Simulation summary

orthorhombic LaNi3Cu2 [Cmmm]; MACE-MPA-0 (machine-learned potential); volume per atom: 15 A^3/atom